Computed values

| formula | symmetry | case | theory | result |
|---|---|---|---|---|
| CaZr4O9 | C2/m | - | DFT-r2SCAN | flatness of the equilibrium crystal habit 1.03; percentage area of the main crystallographic form in the equilibrium habit 24 %; surface energy weighted by Wulff facet area fractions 1.07 J/m2; degree of sphericity of the equilibrium crystal habit 0.89 |
| orthorhombic Ga<sub>3</sub>Y<sub>2</sub>Ge | Pmm2 | - | r2SCAN+rVV10 | modulus of rigidity 62 GPa; modulus of elasticity in tension 151 GPa |
| tetragonal TlPd<sub>9</sub>Ti<sub>2</sub> | P4/mmm | - | DFT-r2SCAN | compression modulus 175 GPa |
| orthorhombic Bi<sub>2</sub>SeS<sub>2</sub> | Pnma | - | DFT-r2SCAN | r2SCAN electronic dielectric constant 13.89 |
| Tm6NiTe2 | P-62m, #189 | - | DFT-r2SCAN | ρ<sub>calc</sub> 9.76 g/cm^3; energy above the convex hull of competing phases 31 meV per atom; N(E<sub>F</sub>) 0.85 per eV per atom |
| rhombohedral ZrHf<sub>2</sub>N<sub>2</sub> | R-3m | - | DFT-r2SCAN | E<sub>f</sub> -1.61 eV/atom |
| BaCd11 | I41/amd | (211) surface | DFT-r2SCAN | surface energy σ 0.72 J/m2 |
| hexagonal DyKS<sub>2</sub> | P6<sub>3</sub>/mmc | - | DFT-r2SCAN | compression modulus 47 GPa |